According to DFT-PBE, Sn3Si5 in P-43m has a mean atomic volume of 25.8 A^3/atom.